DFT results

When silicon incorporated on the arsenic sublattice in zinc-blende gallium arsenide is calculated with hybrid DFT (HSE06), the Si–Ga nearest-neighbour bond length for charge 0 is 2.37 Å and the Si off-site displacement, q = 0 is 0.01 Å.